DFT results

When an In atom (bonded to 6 O; 3.97 Å from the defect) at an O vacancy with one H 3.3 Å away (charge -1; as H on metal; the missing O was bonded to 2 Ga and 1 Zn; the metals nearest to the vacant site are Ga at 1.6 Å, In at 2.0 Å, Ga at 2.2 Å, Zn at 3.3 Å and In at 3.7 Å) in amorphous In-Ga-Zn oxide (In:Ga:Zn = 10:1:1) is calculated with r2SCAN meta-GGA (remark: such values missed their lab check, which had only other elements; a learned potential made the glass; it may ionize in a larger cell; metals trap two of the electrons, and in HSE06 such forms are almost never as stable as charge +1; includes a lasting rearrangement of the glass), the ¹¹⁵In nuclear quadrupole coupling constant (C_Q) is 57 MHz and the asymmetry parameter of the nuclear quadrupole interaction is 0.74.